Computed values

vacant O site near the interface of (001)-oriented monoclinic HfO$_2$ on amorphous SiO$_2$, 0.2 Å into the monoclinic HfO2 from interface 1 by DFT (r2SCAN) (remark: one site in one model; one charge is only metastable; the defect moves or rebonds away from this site; the same calculation in HSE06 missed its lab check) -> transition level above valence band of monoclinic HfO2 (+2/+1) 4.80 eV